amorphous In-Ga-Zn oxide (In:Ga:Zn = 1:3:6), Zn atom (bonded to 4 O and 1 H; to 4 O without the defect; 1.90 Å from the defect) at interstitial H (charge -1; as H on metal; nearest metals In at 1.8 Å, Zn at 1.9 Å, Zn at 2.5 Å, Zn at 3.0 Å and Zn at 3.0 Å); DFT (r2SCAN) (remark: such values missed their lab check; a learned potential made the glass; usually not the lowest form at this charge); ⁶⁷Zn NQCC (C_Q) 15.1 MHz; quadrupole asymmetry parameter η 0.60
amorphous oxide of In and Zn in the atomic ratio 1:5, Zn atom (neighbours O at 1.87, 1.96, 2.04, 2.07 and 2.45 Å; nearest metal Zn at 2.74 Å; 3.59 Å from the defect) at interstitial H (charge +1; as a hydroxyl; nearest metals Zn at 2.2 Å, Zn at 2.3 Å, Zn at 2.4 Å, Zn at 2.5 Å and Zn at 2.6 Å); LAK on r2SCAN geometries (remark: such values missed their lab check; a learned potential made the glass); ⁶⁷Zn NQCC (C_Q) -28.0 MHz; quadrupole asymmetry parameter η 0.12
amorphous Ga-Zn oxide (Ga:Zn = 2:1), Zn atom (bonded to 3 O and 1 H; to 4 O without the defect; 1.97 Å from the defect) at an O vacancy holding two H (charge 0; as two H on metals; the missing O was bonded to 2 Ga and 1 Zn; nearest metals Ga at 2.0 Å, Zn at 2.0 Å, Ga at 2.3 Å, Ga at 3.2 Å and Ga at 3.2 Å); LAK on r2SCAN geometries (remark: such values missed their lab check; a learned potential made the glass); ⁶⁷Zn NQCC (C_Q) 36.1 MHz
amorphous oxide of In and Zn in the atomic ratio 1:2, Zn atom (bonded to 4 O; 2.75 Å from the defect) at interstitial H (charge -1; as a hydroxyl; nearest metals Zn at 2.4 Å, Zn at 2.4 Å, In at 2.6 Å, In at 2.7 Å and Zn at 2.7 Å); DFT (r2SCAN) (remark: such values missed their lab check; a learned potential made the glass; it may ionize in a larger cell; metals trap two of the electrons, and in HSE06 such forms are almost never as stable as charge +1; includes a lasting rearrangement of the glass); ⁶⁷Zn NQCC (C_Q) -21.1 MHz; quadrupole asymmetry parameter η 0.60
In-Ga-Zn oxide (amorphous, 2:3:1 metal atomic ratio), Zn atom (bonded to 5 O; 3.63 Å from the defect) at interstitial H (charge +1; as a hydroxyl; nearest metals Ga at 2.6 Å, Zn at 2.6 Å, In at 2.7 Å, In at 2.7 Å and In at 2.7 Å); HSE06 on r2SCAN geometries (remark: such values missed their lab check; a learned potential made the glass; the structure isn't a minimum in HSE06; includes a lasting rearrangement of the glass); ⁶⁷Zn NQCC (C_Q) -39.1 MHz
amorphous Ga-Zn oxide (Ga:Zn = 1:1), Zn atom (bonded to 4 O at 1.96 to 2.05 Å), defect-free, quenched sample 5; LAK on r2SCAN geometries (remark: such values missed their lab check; a learned potential made the glass); ⁶⁷Zn NQCC (C_Q) -13.2 MHz
amorphous oxide of In and Zn in the atomic ratio 1:3, Zn atom (bonded to 4 O; 3.69 Å from the defect) at an O vacancy (charge 0; the missing O was bonded to 2 In and 1 Zn; nearest metals Zn at 1.2 Å, In at 1.9 Å, In at 2.1 Å, Zn at 3.2 Å and Zn at 3.4 Å); HSE06 on r2SCAN geometries (remark: such values missed their lab check; a learned potential made the glass; the sign means little, as η is near 1); ⁶⁷Zn NQCC (C_Q) -24.4 MHz
amorphous Ga-Zn oxide (Ga:Zn = 1:2), Zn atom (neighbours O at 1.95, 1.96 and 2.05 Å; H at 1.64 Å; nearest metal Zn at 2.65 Å; 1.64 Å from the defect) at an O vacancy holding two H (charge +2; as one H on metal and a hydroxyl; the missing O was bonded to 1 Ga and 3 Zn; nearest metals Zn at 1.7 Å, Zn at 2.0 Å, Zn at 2.9 Å, Ga at 3.0 Å and Zn at 3.1 Å); LAK on r2SCAN geometries (remark: such values missed their lab check; a learned potential made the glass; includes a lasting rearrangement of the glass); ⁶⁷Zn NQCC (C_Q) 15.6 MHz; quadrupole asymmetry parameter η 0.79